Formula, Symmetry, Functional, Result
barium copper rhodium fluoride Ba2Cu3RhF12, R-3m, r2SCAN+U, unsigned quadrupole coupling constant (QCC) of Cu 8.28 MHz; highest Cu NQR frequency 4.54 MHz; EFG tensor eigenvalue Vzz for Rh -3.49 ×10²¹ V/m²; asymmetry parameter of the electric field gradient at Rh 0.00
strontium bismuth gallium oxide SrBiGaO5, C2/c, GW (G0W0@r2SCAN), calculated band gap 2.81 eV